Calculated properties

crystal; symmetry; system; method; remark; harmonic average of the effective mass of holes over crystal directions [m₀]
GaSF; Pnnm, no. 58; 2D slab, 3 monolayers; r2SCAN; doubtful; 4.043
BiSbS₄; Cm, no. 8; -; rev-vdW-DF2; doubtful; 0.303